HfSiO4 (I41/amd), N on O's site next to Si on Hf's site, in its lowest form at each charge by HSE06 (remark: the supercell may bias an open shell's anisotropy; a charge isn't stable at this strain; not checked against measurements) => (0/-1) charge transition level above the VBM at +1% strain under uniaxial stress along [100], most favorable defect orientation 2.355 eV